Calculated properties

| Crystal | Symmetry | Case | Theory | Remark | Result |
|---|---|---|---|---|---|
| Nb2TiVSi4 | Pmm2 | +2.4% axial strain in the [100] direction | MACE-MPA-0 (machine-learned potential) | doubtful: it relaxed to a cell whose proportions differ from the given one's by over 8% | E(ε) − E(0) 1.668 meV per atom; uniaxial normal stress (compression negative) 1.538 GPa |
| Mg2SiO4 | Fd-3m | (001) biaxial strain, ε = -3% | rigid-ion Morse (force field) | - | E(ε) − E(0) 19.46 meV per atom; avg. in-plane stress (+ = tension) -11.42 GPa |
| Fe3Co2Pd5 | C2/m | +1.6% biaxial strain in the (100) plane | SevenNet-l3i5 (machine-learned potential) | - | E(ε) − E(0) 6.081 meV per atom; avg. in-plane stress (+ = tension) 4.343 GPa |
| Sr2BiTaO6 | R-3 | (0001) biaxial strain, ε = +1% | optB88-vdW | - | E(ε) − E(0) 2.590 meV per atom; avg. in-plane stress (+ = tension) 2.693 GPa |
| HfMoNi | Imma | (001)-plane biaxial strain: -1.5%, cell clamped out of plane | SevenNet-0 (machine-learned potential) | - | E(ε) − E(0) 8.926 meV per atom; avg. in-plane stress (+ = tension) -6.092 GPa |
| high quartz (SiO2) | - | (0001) biaxial strain, ε = +1.5% | GGA-PBE | - | E(ε) − E(0) 2.749 meV per atom; avg. in-plane stress (+ = tension) 2.185 GPa |
| BiSb3SeTe5 | Cm | (100)-plane biaxial strain: +2.4%, cell clamped out of plane | MACE-MPA-0+D3(BJ) (machine-learned potential) | - | E(ε) − E(0) 9.774 meV per atom; avg. in-plane stress (+ = tension) 1.991 GPa |
| LuScSi2O7 | C2 | +1.6% biaxial strain in the (010) plane | MACE-MPA-0 (machine-learned potential) | - | E(ε) − E(0) 5.109 meV per atom; avg. in-plane stress (+ = tension) 4.153 GPa |